Computed values

Crystal; Space group; Case; Functional; c-axis lattice thermal conductivity at 300 K from the Boltzmann transport equation with r2SCAN [W m⁻¹ K⁻¹]; expt.
chalcopyrite CuGaTe2; #122; temperature: 300, grain: 20; r2SCAN meta-GGA; 11.89; thermal conductivity 0.064 W/(cm K) (chalcopyrite)